Compound; System; Method; Bader charge on the Cs atom [e]; Hirshfeld-partitioned spin magnetization on Cs [μB]; Total magnetisation [μB]; Shortest cesium–sulfur distance [Å]
one Cs atom on free-standing monolayer GaS with one S vacancy in the upper face; where it lands from below; r2SCAN+rVV10; 0.90; 0.00; 1; 3.44